Crystal; Case; Functional; Remark; Result
H interstitial in amorphous In-Sn-O (In:Sn = 5:1); sample #3 (155 atoms), Fermi level at the CBM, relative to ½H2; HISS; "a learned potential made the glass; not checked against measurements; includes a lasting rearrangement of the glass"; formation energy at the most stable site (charge -1, as a hydroxyl beside two trapped electrons) -0.65 eV
interstitial H in amorphous In-Ga oxide (In:Ga = 2:1); 180-atom sample no. 5, Fermi level at the conduction band minimum, against ½H2; HISS; "a learned potential made the glass; not checked against measurements"; "formation energy at the most stable site (charge +1) -1.08 eV; formation energy at the most stable site (charge -1, as a hydroxyl beside two trapped electrons) 0.14 eV"
H interstitial in amorphous Ga-Zn-O (Ga:Zn = 1:2); sample #4 (156 atoms), Fermi level at the CBM, relative to ½H2; DD-PBE0; "a learned potential made the glass; not checked against measurements; includes a lasting rearrangement of the glass"; formation energy at the most stable site (charge -1, as a hydroxyl beside two trapped electrons) -0.25 eV
interstitial H in amorphous In-Ga-Zn oxide (In:Ga:Zn = 3:2:1); 174-atom sample no. 4, Fermi level at the conduction band minimum, against ½H2; HISS; "a learned potential made the glass; not checked against measurements"; formation energy at the most stable site (charge -1, as a hydroxyl beside two trapped electrons) -0.18 eV
H interstitial in amorphous In-Mg-O (In:Mg = 5:1); sample #4 (145 atoms), Fermi level at the CBM, relative to ½H2; HISS; "a learned potential made the glass; not checked against measurements; includes a lasting rearrangement of the glass"; formation energy at the most stable site (charge -1, as a hydroxyl beside two trapped electrons) 0.04 eV
interstitial H in amorphous In-Hf-Zn-O with an In:Hf:Zn atomic ratio of 3:1:2; sample #4 (145 atoms), Fermi level at the CBM, relative to ½H2; HSE06 (relaxed in HSE06); "a learned potential made the glass; not checked against measurements"; "formation energy at the most stable site (charge +1) -0.74 eV; formation energy at the most stable site (charge -1, counting only the hydride at -1) 0.21 eV"
H interstitial in amorphous In-Si-O (In:Si = 5:1); sample #6 (155 atoms), Fermi level at the CBM, relative to ½H2; HSE; "a learned potential made the glass; not checked against measurements"; "formation energy at the most stable site (charge +1) -1.54 eV; formation energy at the most stable site (charge -1, counting only the hydride at -1) 0.71 eV"